Simulation summary

Q: What does DFT (PBEsol) give for NpNi₂Ge₂ [P4/mmm] (+1.5% uniaxial strain along [001]) (remark: doubtful: the reference from which the result counts may be unsound)?
A: The strain energy per atom is 0.398 meV atom⁻¹.

Task: estimate the PET-MAD-S 1.6 (machine-learned potential) result for PbGe₃Si₁₄C₂ [Pm] (-2% biaxial strain in the (100) plane).
Answer: strain energy per atom 8.915 meV atom⁻¹ and average of the two in-plane principal stresses (tension taken as positive) -3.838 GPa

Task: estimate the MACE-MPA-0 (machine-learned potential) result for Hf₃InP [Cmcm] (+2.4% uniaxial strain along [010], other dimensions held).
Answer: strain energy per atom 4.298 meV atom⁻¹ and uniaxial stress (+ tensile, − compressive) 2.736 GPa

Q: What does PET-OMat-S+D3(BJ) (machine-learned potential) give for SrAg2GeS4 [Pmn21] (+3% biaxial strain in the (100) plane, other dimensions held) (remark: doubtful: it relaxed to a cell whose proportions differ from the given one's by over 8%)?
A: The strain energy per atom is 9.477 meV atom⁻¹ and the average of the two in-plane principal stresses (tension taken as positive) is 2.027 GPa.

Q: What does PET-OMAD-S (machine-learned potential) give for Ag₂SnSe₃ [Cmc2₁] (-4.5% biaxial strain in the (001) plane, other dimensions held)?
A: The strain energy per atom is 36.06 meV atom⁻¹ and the average of the two in-plane principal stresses (tension taken as positive) is -4.697 GPa.

Task: estimate the BEEF-vdW result for CuAgB₂Se₄ [I4̄] (+1.5% biaxial strain in the (001) plane, other dimensions held).
Answer: strain energy per atom 4.202 meV atom⁻¹ and average of the two in-plane principal stresses (tension taken as positive) 2.338 GPa

Q: What does MACE-MPA-0 (machine-learned potential) give for Al₈PAs₃Sb₄ [C2] (-0.75% uniaxial strain along [010])?
A: The strain energy per atom is 0.239 meV atom⁻¹ and the uniaxial stress (+ tensile, − compressive) is -0.391 GPa.

Task: estimate the MACE-MPA-0+D3(BJ) (machine-learned potential) result for stannite-type Cu₂HgGeS₄ (-2% biaxial strain in the (110) plane).
Answer: strain energy per atom 5.430 meV atom⁻¹ and average of the two in-plane principal stresses (tension taken as positive) -2.217 GPa

Task: estimate the GFN1-xTB (tight binding) result for Si₅Ge₄Sn [Imm2] (+2.4% uniaxial strain along [001]).
Answer: strain energy per atom 3.062 meV atom⁻¹ and uniaxial stress (+ tensile, − compressive) 1.767 GPa

Task: estimate the PET-OMAD-S (machine-learned potential) result for Sn₄Ge₁₀SiC [P1] (-1.5% biaxial strain in the (001) plane).
Answer: strain energy per atom 3.776 meV atom⁻¹ and average of the two in-plane principal stresses (tension taken as positive) -1.716 GPa

Q: What does GFN1-xTB (tight binding) give for Ga6AsP5 [C222] (+1.6% uniaxial strain along [010], other dimensions held)?
A: The strain energy per atom is 1.829 meV atom⁻¹ and the uniaxial stress (+ tensile, − compressive) is 1.604 GPa.

Q: What does PET-MAD-S 1.6+D3(BJ) (machine-learned potential) give for RaAg2SiS4 [I222] (+2.4% shear strain between [010] and [001]) (remark: doubtful)?
A: The strain energy per atom is 0.406 meV atom⁻¹ and the shear stress σs is 0.328 GPa.

Task: estimate the SevenNet-l3i5 (machine-learned potential) result for Sr₃Cu₂Fe₂O₅S₂ [I4/mmm] (+1% biaxial strain in the (001) plane).
Answer: strain energy per atom 1.701 meV atom⁻¹ and average of the two in-plane principal stresses (tension taken as positive) 1.815 GPa

Q: What does PET-OMat-S (machine-learned potential) give for SC16 GaAs (+2.4% biaxial strain in the (001) plane, other dimensions held)?
A: The strain energy per atom is 10.22 meV atom⁻¹ and the average of the two in-plane principal stresses (tension taken as positive) is 2.959 GPa.

Q: What does MACE-MPA-0 (machine-learned potential) give for SrIr₂O₆ [P3̄1m] (+2.25% uniaxial strain along [0001], other dimensions held)?
A: The strain energy per atom is 1.806 meV atom⁻¹ and the uniaxial stress (+ tensile, − compressive) is 1.738 GPa.

Q: What does HSE06 hybrid DFT give for Sb₄Te₃ [R3̄m] (+3.6% shear strain between [11-20] and [0001])?
A: The strain energy per atom is 3.469 meV atom⁻¹ and the shear stress σs is 0.935 GPa.

Task: estimate the DFT (PBEsol) result for A15 V₃Ir (-1.2% biaxial strain in the (110) plane).
Answer: strain energy per atom 5.682 meV atom⁻¹ and average of the two in-plane principal stresses (tension taken as positive) -5.624 GPa

Q: What does DFT (PBEsol) give for Sr2Si3 [Cmcm] (-1.2% biaxial strain in the (001) plane)?
A: The strain energy per atom is 2.185 meV atom⁻¹ and the average of the two in-plane principal stresses (tension taken as positive) is -0.953 GPa.

Q: What does SevenNet-l3i5 (machine-learned potential) give for SiO2 [P6322] (-2.4% uniaxial strain along [11-20]) (remark: doubtful: the cells may differ in a second way, such as a distortion that only some of them made, so their differences needn't come from the stated change)?
A: The strain energy per atom is 1.108 meV atom⁻¹ and the uniaxial stress (+ tensile, − compressive) is -1.035 GPa.

Q: What does DFT (PBEsol) give for KNaSr₂Cl₆ [R3] (-0.8% biaxial strain in the (10-10) plane)?
A: The strain energy per atom is 0.429 meV atom⁻¹ and the average of the two in-plane principal stresses (tension taken as positive) is -0.212 GPa.

Q: What does MACE-MPA-0 (machine-learned potential) give for BaSnZrTiO₆ [P4mm] (-2.25% biaxial strain in the (001) plane)?
A: The strain energy per atom is 6.989 meV atom⁻¹ and the average of the two in-plane principal stresses (tension taken as positive) is -3.489 GPa.

Q: What does SevenNet-0 (machine-learned potential) give for NaFeF₃ [Cmcm] (-1% uniaxial strain along [010])?
A: The strain energy per atom is 0.216 meV atom⁻¹ and the uniaxial stress (+ tensile, − compressive) is -0.561 GPa.

Q: What does DFT (PBEsol) give for SnHg₃S₄ [P4̄3m] (+2% biaxial strain in the (001) plane, other dimensions held)?
A: The strain energy per atom is 7.165 meV atom⁻¹ and the average of the two in-plane principal stresses (tension taken as positive) is 2.033 GPa.

Q: What does MACE-MPA-0 (machine-learned potential) give for Co₄FePtNi₁₂ [P1̄] (+2% uniaxial strain along [100], other dimensions held)?
A: The strain energy per atom is 4.945 meV atom⁻¹ and the uniaxial stress (+ tensile, − compressive) is 6.822 GPa.

Q: What does GFN1-xTB (tight binding) give for In₄NP₂As [Pm] (-1% biaxial strain in the (100) plane)?
A: The strain energy per atom is 1.849 meV atom⁻¹ and the average of the two in-plane principal stresses (tension taken as positive) is -1.164 GPa.

Q: What does DFT-LDA give for Bi2O2Se [I4/mmm] (-1.5% uniaxial strain along [100])?
A: The strain energy per atom is 1.687 meV atom⁻¹ and the uniaxial stress (+ tensile, − compressive) is -1.924 GPa.

Q: What does DFT (PBEsol) give for O3-NaCoO2 [R-3m] (+1% uniaxial strain along [1-100])?
A: The strain energy per atom is 0.750 meV atom⁻¹ and the uniaxial stress (+ tensile, − compressive) is 2.798 GPa.

Q: What does SevenNet-0 (machine-learned potential) give for Ti₅Nb [Amm2] (-1% uniaxial strain along [001]) (remark: doubtful)?
A: The strain energy per atom is 0.153 meV atom⁻¹ and the uniaxial stress (+ tensile, − compressive) is -0.283 GPa.

Q: What does PET-OMat-S (machine-learned potential) give for LaCoO₃ [R3̄c] (+0.5% biaxial strain in the (0001) plane)?
A: The strain energy per atom is 0.349 meV atom⁻¹ and the average of the two in-plane principal stresses (tension taken as positive) is 0.947 GPa.

Task: estimate the N12 result for hexagonal-diamond Ge [P63/mmc] (+3% shear strain between [0001] and [1-100]).
Answer: strain energy per atom 2.440 meV atom⁻¹ and shear stress σs 1.162 GPa

Task: estimate the MACE-MPA-0+D3(BJ) (machine-learned potential) result for LaYO₃ [P6̄m2] (+0.8% biaxial strain in the (0001) plane).
Answer: strain energy per atom 1.783 meV atom⁻¹ and average of the two in-plane principal stresses (tension taken as positive) 1.706 GPa

Q: What does DFT (PBEsol) give for In3AsS3 [Cm] (-0.75% biaxial strain in the (010) plane)?
A: The strain energy per atom is 0.889 meV atom⁻¹ and the average of the two in-plane principal stresses (tension taken as positive) is -0.452 GPa.